Calculated properties

TiIrZnGa in F-43m, #216, (110) surface, 6.5 Å film by GGA-PBEsol -> calculated band gap 0.00 eV
Sc2Ti2Ge2N in I4/mmm, #139, (100) surface, 10.0 Å film by r2SCAN+SOC (remark: doubtful: it includes the strain energy of another functional's geometry) -> surface energy 1.70 J/m²
Hf2TaS5Te in P3m1, #156, Cl substituting for S (Cl_S) (site 4 of 5), 1 in 20 by r2SCAN+D3(BJ) -> substitution energy 0.08 eV
MgAl2GeN4 in Pm, #6, neutral Mg antisite on the Ge site (Mg_Ge), 32-atom cell, from the pure elements by r2SCAN+D3(BJ)-ATM -> formation energy 2.25 eV
Ta4Nb4Ru in I4/mmm by PET-OMat-S (machine-learned potential) -> elastic Debye temperature 241.2 K
CoPTe in Pca2_1, #29 by SevenNet-0 (machine-learned potential) -> lowest optical phonon at the zone centre (negative if imaginary) 84.53 cm⁻¹
Ge3SiO8 in C2, #5, neutral interstitial O (O_i), 24-atom cell, from the pure elements by MACE-MPA-0+D3(BJ) (machine-learned potential) -> formation energy 1.68 eV
Sb3AsTe3 in C2/m, #12, neutral vacant Te site (Va_Te) (site 1 of 3), 42-atom cell by rVV10 -> mean outward shift of the defect site's first shell of neighbours -0.159 Å, largest shift of a host atom 0.691 Å
YSc2InN4 in Cmmm, #65, Ge substituting for In (Ge_In), 1 in 6 by GGA-PBEsol -> calculated widest gap near the Fermi level 0.710 eV, calculated gap between filled and empty levels 0.000 eV
SrLaIr in P3m1, #156, neutral interstitial La (La_i), 27-atom cell by GGA-PBEsol -> density of states within about 0.4 eV of the Fermi level 0.650 states/eV per atom
Pd2Bi in P-62m, Ni substituting for Pd (13-fold site), 1 in 18 by r²SCAN -> substitution energy 1.09 eV
Cu3Au-type PdCu3, (311) surface, 5.5 Å film by MACE-MPA-0 (machine-learned potential) -> surface energy 1.54 J/m²
skutterudite BaPt4Ge12, Pd substituting for Pt (Pd_Pt), 1 in 8 by r²SCAN -> lattice constant a 8.720 Å, mean distance from the doped site to its 6 nearest neighbours 2.537 Å, change in volume per atom 0.050 %
MnFeNiGa in F-43m, (110) surface, 6.0 Å film by HISS (remark: doubtful) -> work function 4.88 eV
AgSnBi in R-3m, #166, neutral Ag antisite on the Sn site (Ag_Sn), 24-atom cell, from the pure elements by PET-MAD-S 1.6 (machine-learned potential) -> formation energy 0.65 eV
FeTeSe in P2/m, neutral He interstitial, 24-atom cell, from the pure elements by MACE-MPA-0+D3(BJ) (machine-learned potential) -> formation energy 0.80 eV